First-principles data

## FeLa2LiO6 [No. 148], (11-20) in-plane biaxial strain of -2%
HSE06 results
remark: not the ground state
unit cell dimension c: 12.79 Å
crystal density: 6.651 g/cm^3
average nearest-neighbor distance: 1.962 Å
minimum first-shell distance around Li: 1.983 Å
maximum first-shell Li–neighbour separation r_max: 2.027 Å
lattice strain perpendicular to the (11-20) planes: 1.493 %

## Ni2Fe2Co3Mn [No. 115]
HSE06 results
remark: not the ground state
average DOS within approximately ±0.2 eV of the Fermi level: 0.373 states/eV per atom
spin polarization near EF: -43.53 %
largest local spin magnetic moment μ_spin: 3.687 μ_B

## RhCo3 [Imm2]
PET-OMat-S (machine-learned potential) results
incompressibility: 138 GPa

## ordered GaSb0.5P0.5 [No. 26], using the Ga2AsP cell parameters
HSE06 results
calculated minimum direct energy gap: 0.930 eV
VRH shear modulus G: 44.81 GPa
E_VRH: 118.5 GPa
Poisson's ratio from the Hill-averaged bulk and shear moduli: 0.322
longitudinal acoustic velocity (polycrystalline average): 5.514 km s⁻¹
speed of sound (shear waves, polycrystal): 2.826 km s⁻¹